We ran BLYP on KMgBiF6 [P312] (at 3 GPa) and found that its calculated direct gap E$_{g}$,dir is 4.595 eV.
We ran PBEsol+DMFT on ruthenium metal (+1.12% shear strain between [1-100] and [0001]) and found that its calculated bandgap energy is 0.0 eV. Experiment gives unstrained Ru (hexagonal, P63/mmc) a band gap of 0 eV (a metal, no gap).
When Fe2AlS2 [I4/mmm] is calculated with HSE06 (remark: doubtful: it includes the strain energy of another functional's geometry), the formation energy is 0.4 eV/atom.
We ran HSE06 on orthorhombic Hg$_{3}$ZnTe$_{4}$ [Pmm2] (remark: doubtful: it includes the strain energy of another functional's geometry) and found that its ΔE relative to the I-42m configuration is 2.355 meV/atom.
We ran rVV10 on TaTe2 [Fmm2] and found that its mean density of states in a window of roughly ±0.2 eV centred on E$_{F}$ is 0.968 states/eV per atom and its ⟨v$_{F}$⟩ is 2.494 10⁵ m/s.
When Ag3P11 [Cm] (at 4.5 GPa) is calculated with LDA, the direction-averaged hole mass m$_{h}$ (harmonic mean) is 0.318 m_0.
We ran HSE06 on tetragonal LiAlSiS$_{4}$ [I-4] and found that its mass density is 2.119 g/cm3, its average nearest-neighbor distance is 2.191 angstrom, its cell parameter a is 5.688 angstrom, its lattice constant c is 9.213 angstrom and its avg. NN distance at the Li site (4 neighbors) is 2.454 angstrom.
When tetragonal CrPt$_{4}$ [I4/m] is calculated with LDA (remark: not the ground state), the magnetic moment is 0.4 μB/atom.
When trigonal Ti$_{5}$S$_{6}$Te$_{4}$ [P3m1] is calculated with rev-vdW-DF2, the mean density of states in a window of roughly ±0.4 eV centred on E$_{F}$ is 0.520 states/eV per atom.
We ran SOGGA11 on monoclinic Hf$_{3}$As$_{4}$ [C2/m] and found that its formation energy is -1.1 eV/atom.
When tetragonal ZrPd$_{8}$ [I4/mmm] (at 2 GPa) is calculated with vdW-DF3-opt2, the mean density of states in a window of roughly ±0.2 eV centred on E$_{F}$ is 0.943 states/eV per atom.
When monoclinic LiCd$_{2}$GaSe$_{3}$S [Cm] (Cm order with 67% unlike pairs) is calculated with PET-OMat-S+D3(BJ) (machine-learned potential), the volume per atom is 25 Å3/atom.
When cation-ordered rock-salt lithium orthoniobate is calculated with PBEsol, the Voigt–Reuss–Hill shear modulus is 62.10 GPa, the Hill-averaged Young's modulus is 154.5 GPa, the C$_{11}$ is 152.5 GPa, the C$_{12}$ is 74.82 GPa and the C$_{44}$ is 85.05 GPa.
When orthorhombic ZnHg$_{2}$Te$_{3}$ [Cmc2$_{1}$] is calculated with r²SCAN, the volume per atom is 33 Å3/atom.
We ran r²SCAN on orthorhombic Ge$_{2}$Si$_{3}$ [Imma] (+2% biaxial strain in the (010) plane, other dimensions held) and found that its electron band mass is 0.21 m_0.
When orthorhombic Mo$_{3}$PtB$_{4}$ [Pmmm] (+1.5% uniaxial strain along [100]) is calculated with OFR2, the mean density of states in a window of roughly ±0.2 eV centred on E$_{F}$ is 0.473 states/eV per atom, the total energy per atom referenced to zero strain is 1.901 meV/atom and the uniaxial stress (tension positive) is 4.126 GPa.
We ran PBEsol on orthorhombic Fe$_{3}$Co$_{2}$Pt$_{6}$Ni [Amm2] and found that its distance from Ni to its farthest first-shell neighbor is 2.684 angstrom.
When rhombohedral Ag$_{2}$MnSeO$_{6}$ [R3] (spins up-up-down) is calculated with HSE06, the magnetic moment is 0.1 μB/atom.
When cubic Ti$_{5}$Ru$_{3}$ [Im-3m] is calculated with HSE06, the volume per atom is 15 Å3/atom.
We ran SevenNet-0+D3(BJ) (machine-learned potential) on SrRhO6I [P312] and found that its volume per atom is 14 Å3/atom.
We ran PBEsol on Pd2CuGa [P4/mmm] (-1.6% biaxial strain in the (001) plane) (remark: without LO-TO splitting) and found that its top zone-centre optical mode is 239 cm^-1.
When tetragonal Au$_{5}$Li$_{4}$ [I4/mmm] is calculated with OFR2, the mean density of states in a window of roughly ±0.2 eV centred on E$_{F}$ is 0.343 states/eV per atom.
When Nb3Fe8Zn [P3m1] is calculated with HISS (remark: not the ground state), the mean density of states in a window of roughly ±0.4 eV centred on E$_{F}$ is 0.419 states/eV per atom, the spin polarisation of the electronic states near the Fermi level is 2.70 % and the largest on-site spin moment is 3.185 Bohr magnetons.
When hexagonal Nb$_{4}$Zn$_{3}$ [P6/mmm] is calculated with HSE06, the mean density of states in a window of roughly ±0.2 eV centred on E$_{F}$ is 0.316 states/eV per atom, the Voigt–Reuss–Hill shear modulus is 109.0 GPa, the Hill-averaged Young's modulus is 268.4 GPa, the C$_{11}$ is 330.8 GPa, the C$_{12}$ is 78.52 GPa and the C$_{13}$ is 86.45 GPa.
We ran r2SCAN+rVV10 on tetragonal Y$_{2}$Ni$_{5}$Si$_{2}$ [P4/mmm] and found that its formation energy is -0.6 eV/atom.
We ran r2SCAN+rVV10 on monoclinic TiZrVTe$_{6}$ [Cm] and found that its calculated bandgap energy is 0.0 eV.
When UAs2 [P4/nmm] is calculated with PBEsol, the mean density of states in a window of roughly ±0.2 eV centred on E$_{F}$ is 1.730 states/eV per atom, the spin polarisation of the electronic states near the Fermi level is 75.25 %, the Voigt–Reuss–Hill shear modulus is 65.23 GPa, the Hill-averaged Young's modulus is 164.4 GPa, the C$_{11}$ is 195.1 GPa and the C$_{12}$ is 112.3 GPa.
When rhombohedral Mg$_{2}$Zn$_{3}$Se$_{3}$Te$_{2}$ [R3m] is calculated with GW (G₀W₀@r2SCAN), the calculated direct gap E$_{g}$,dir is 1.836 eV.
We ran PBEsol on orthorhombic CaCuO$_{2}$ [Pmmn] and found that its volume per atom is 11 Å3/atom.
When monoclinic CuBiO$_{2}$ [P2$_{1}$/m] (-2.25% biaxial strain in the (001) plane, other dimensions held) is calculated with PBEsol (remark: doubtful), the direction-averaged optical dielectric constant is 7.810 and the n$_{∞}$ (orientational average) is 2.795.
When tetragonal WPt$_{5}$ [P4/mmm] (at 8 GPa) is calculated with LDA, the mean density of states in a window of roughly ±0.2 eV centred on E$_{F}$ is 1.172 states/eV per atom.
We ran MACE-MPA-0 (machine-learned potential) on tetragonal Co$_{4}$Fe$_{3}$Ni [P-4m2] and found that its volume per atom is 11 Å3/atom.